InGaZnO4 (amorphous, low density, 5.24 g/cm³), O atom (bonded to 1 In and 2 Zn; to 2 In and 2 Zn without the defect; 1.74 Å from the defect) at an O vacancy holding two H (charge +2; as one H on metal and a hydroxyl; the missing O was bonded to 2 In and 2 Zn; nearest metals Zn at 1.9 Å, Zn at 2.0 Å, In at 2.3 Å, In at 2.7 Å and Ga at 3.5 Å) | LAK on r2SCAN geometries (remark: such values missed their lab check; a learned potential made the glass; the sign means little, as η is near 1) | quadrupole coupling C_Q of ¹⁷O 3.74 MHz